First-principles data

| compound | symmetry | system | functional | remark | result |
|---|---|---|---|---|---|
| Ga2AlB2P5 | Cm, No. 8 | (010) facet, 3.5 Å thick layer | LDA | doubtful: it includes the strain energy of another functional's geometry | surface energy 0.85 J/m2 |
| LaN2 | C2/c | - | r2SCAN+SOC | doubtful: it includes the strain energy of another functional's geometry | formation energy -1.05 eV/atom |
| tetragonal YC2 | - | substitutional Ba on the Y site, substituted fraction x = 1/8 | PBEsol | - | substitution energy 2.47 eV |
| NbW3S6Te2 | Cm, No. 8 | neutral S vacancy defect (site 2 of 6), supercell size: 24 atoms | r2SCAN | - | density of states within about 0.4 eV of the Fermi level 0.316 states/eV per atom |
| BaSc2O4 (barium scandium oxide) | I41/amd, No. 141 | substitutional Cl on the O site, substituted fraction x = 1/16 | r2SCAN+D3(BJ)-ATM | - | net spin moment of the cell 1 μB; largest spin moment on one atom 0.176 μB |
| RbCuC2 | P42/mmc | neutral Rb interstitial, 32-atom cell, from the pure elements | r2SCAN+D3(BJ)-ATM | - | formation energy 0.08 eV |
| AgBC4P4 | P-43m, No. 215 | - | HSE06 | - | shear modulus (Hill average) 3.56 GPa; Young's modulus (Hill average) 10.20 GPa; elastic constant C11 28.44 GPa; elastic constant C12 23.89 GPa; elastic constant C44 4.80 GPa; Poisson's ratio (Hill average) 0.433 |
| MoBr3 | Pmmn | - | MS1 | - | largest spin moment on one atom 2.120 μB |
| Cu3AsTe4 | Pmn21, No. 31 | substitutional Pb on the As site, substituted fraction x = 1/4 | r2SCAN | - | lattice constant a 8.453 Å; lattice constant b 7.275 Å; lattice constant c 7.001 Å; mean distance from the doped site to its 4 nearest neighbours 2.889 Å; change in volume per atom 1.735 % |
| Ba-Sr-Mg-Pd compound BaSrMgPd | R3m, No. 160 | (11-20) facet, 9.1 Å thick layer | HSE06 | - | work function 2.71 eV |
| Pd-Cu-In compound PdCuIn4 | P4/mmm, No. 123 | - | PET-OMat-S (machine-learned potential) | - | shear modulus (Hill average) 21.47 GPa; Young's modulus (Hill average) 57.78 GPa; elastic constant C11 90.07 GPa; elastic constant C12 47.05 GPa; elastic constant C13 48.90 GPa; elastic constant C33 90.74 GPa |
| Ba-Mg-Y compound Ba4Mg5Y | - | (110) slab, roughly 12 angstroms thick, using the ordered phase's crystallographic axes, outermost barium atoms replaced by calcium | PBEsol | - | density of states within about 0.2 eV of the Fermi level 1.079 states/eV per atom |